First-principles data

NiPtBi3 (P2_1/m), P = 2 GPa; hybrid DFT (HSE06); mean density of states in a window of roughly ±0.2 eV centred on E_F: 0.400 states/eV per atom
Nb4W2RuCu (R-3m); rMS-RPBEl; mean density of states in a window of roughly ±0.2 eV centred on E_F: 0.577 states/eV per atom
VRu2MoN4 (P-3m1); DFT (r2SCAN); mean density of states in a window of roughly ±0.2 eV centred on E_F: 0.798 states/eV per atom
MoFe4Au (F-43m); DFT (LDA) (remark: doubtful); mean density of states in a window of roughly ±0.2 eV centred on E_F: 0.990 states/eV per atom; spin polarization around the Fermi energy: -30.21 %; highest spin magnetic moment among all atomic sites: 1.530 μB
Mo2ReS4Se2 (P3m1); rVV10; mean density of states in a window of roughly ±0.2 eV centred on E_F: 0.281 states/eV per atom
ScHfCoNi (F-43m), shear strain of +2.25% between the [001] and [110] directions; DFT (r2SCAN); mean density of states in a window of roughly ±0.2 eV centred on E_F: 0.796 states/eV per atom; average v_F: 4.197 10⁵ m/s; energy difference ΔE with respect to the unstrained lattice: 1.285 meV per atom; shear stress: 1.238 GPa
hcp Lu, +0.75% strain applied along the [11-20] axis; DFT (r2SCAN); mean density of states in a window of roughly ±0.2 eV centred on E_F: 1.645 states/eV per atom; average v_F: 3.040 10⁵ m/s; energy difference ΔE with respect to the unstrained lattice: 0.431 meV per atom; applied uniaxial stress (σ > 0 for tension): 0.603 GPa
NbCoCu4 (F-43m), +3% biaxial strain in the (001) plane, other dimensions held; HSEsol (remark: doubtful: the average over energy may be far from the value at the Fermi level itself, and can even change the other way); mean density of states in a window of roughly ±0.2 eV centred on E_F: 0.161 states/eV per atom